Simulation summary

According to ωB97M-V//ωB97X-D3(BJ), the gas-phase dissociation PdH(acac) → Pd(acac) + H (acac: acetylacetonato) (remark: not checked against measurements) has a dissociation energy at 0 K of 2.17 eV.